Calculations on monoclinic Ta<sub>15</sub>SnGeC<sub>14</sub> (P2<sub>1</sub>/m) with r²SCAN yield a heat of formation of -0.61 eV atom⁻¹. With r2SCAN+rVV10, we obtain for tetragonal W<sub>10</sub>Hg<sub>3</sub>Si<sub>16</sub> (I4/mmm) a heat of formation of -0.19 eV atom⁻¹. With HSE, we obtain for triclinic BaZn<sub>3</sub>(NH<sub>2</sub>)<sub>3</sub>ClF<sub>4</sub> (P1) a heat of formation of -1.41 eV atom⁻¹. With r2SCAN+rVV10, we obtain for hexagonal Rb<sub>3</sub>Ta<sub>3</sub>W<sub>13</sub>S<sub>32</sub> (P-6) a heat of formation of -1.06 eV atom⁻¹. Calculations on hexagonal ordered MgW<sub>0.5</sub>Mo<sub>0.5</sub>N<sub>2</sub> (P-6m2) with r²SCAN yield a heat of formation of -1.07 eV atom⁻¹. Calculations on hexagonal Ti<sub>2</sub>TaN<sub>3</sub> (P6<sub>3</sub>/mmc) with r²SCAN yield a heat of formation of -1.73 eV atom⁻¹. Calculations on Cs4IrSn8Sb (I4mm) with r2SCAN+rVV10 yield a heat of formation of -0.30 eV atom⁻¹. Calculations on trigonal Mg<sub>6</sub>Sc<sub>2</sub>O<sub>9</sub> (P-31m) with r²SCAN yield a heat of formation of -3.18 eV atom⁻¹. Calculations on tetragonal PdPt<sub>3</sub>Hg<sub>4</sub> (P4/mmm) with GGA-PBEsol yield a heat of formation of -0.09 eV atom⁻¹. With r²SCAN, we obtain for tetragonal TiSiSe (P4/nmm) a heat of formation of -0.94 eV atom⁻¹. With r2SCAN+rVV10, we obtain for AgBi2Te4 (R-3m) a heat of formation of -0.17 eV atom⁻¹. With r2SCAN+rVV10, we obtain for rhombohedral LuCoScSbI<sub>2</sub> (R3m) a heat of formation of -1.03 eV atom⁻¹. With r²SCAN, we obtain for monoclinic ditungsten trinitride (Cm) a heat of formation of -0.56 eV atom⁻¹. With HSEsol, we obtain for triclinic Ag<sub>16</sub>Mg<sub>7</sub>PdSi<sub>8</sub>Se<sub>32</sub> (P1) a heat of formation of -0.57 eV atom⁻¹. Calculations on orthorhombic Rb<sub>3</sub>Mg<sub>2</sub>ZnAs<sub>3</sub> (Pmmn) with HSE06+D3 yield a heat of formation of -0.73 eV atom⁻¹. With r²SCAN, we obtain for monoclinic ordered NaIn<sub>0.4</sub>Ga<sub>0.6</sub>O<sub>2</sub> (C2/m) a heat of formation of -1.95 eV atom⁻¹.